First-principles data

| compound | system | method | remark | harmonic vibrational wavenumber ν̃ [1/cm] |
|---|---|---|---|---|
| α-cristobalite SiO₂(101) surface with 4.9 single silanol groups per nm² | band of the bend of OH bonded to Hf and Si (one mode per cell) at the reacting site before the step O-HfCl2(OH)* + H2O → O-HfCl(OH)2* + HCl (earlier: HfCl4 binds at O-H and loses Cl as HCl, then H2O replaces the grafted group's Cl with OH, releasing HCl), 1.6 nm² per periodic cell | rev-vdW-DF2 | such values missed their lab check in r2SCAN+rVV10 | 1019 |